Within r2SCAN with HSE06 band edges, a Ca vacancy (VCa) in Ca2Al2Hf2O9 in Pbcn, orthorhombic is found to have a photoluminescence linewidth at 300 K for recombination of a conduction-band electron with the defect in charge state -1 of 0.74 eV.